{"compound": "RuCp2 adsorbed on Ru(0001) precovered with 1.9 (Cp) per nm²", "system": "surface cell area 1.59 nm²", "method": "rev-vdW-DF2", "remark": "this method missed its lab check on clean surfaces; it binds differently on the clean surface", "change in adsorption energy from the clean surface (positive if weaker) [eV]": 0.51}
{"compound": "MoO2(acac)2 adsorbed on Mo(110) precovered with 11.4 Si per nm²", "system": "1.75 nm² cell, acac: acetylacetonate", "method": "rev-vdW-DF2", "remark": "this method missed its lab check on clean surfaces; an adsorbed state may be short-lived; it binds differently on the clean surface", "change in adsorption energy from the clean surface (positive if weaker) [eV]": 2.86}
{"compound": "adsorbed H atom on H-precovered Rh(111), precoverage 10.2 × 10¹⁴ cm⁻²", "system": "surface cell area 1.57 nm²", "method": "r²SCAN+rVV10//rev-vdW-DF2", "remark": "the same calculation in rev-vdW-DF2 missed its lab check on clean surfaces; the slab's lower magnetic state isn't used; the clean surface's cell may differ in width", "change in adsorption energy from the clean surface (positive if weaker) [eV]": 0.04}
{"compound": "Al(CH3)3* on Al/Ni-terminated NiAl(110) precovered with 8.5 CO/nm²", "system": "surface cell area 0.94 nm²", "method": "optB88-vdW//rev-vdW-DF2", "remark": "the same calculation in rev-vdW-DF2 missed its lab check on clean surfaces; it may split as it lands; it binds differently on the clean surface", "change in adsorption energy from the clean surface (positive if weaker) [eV]": 0.38}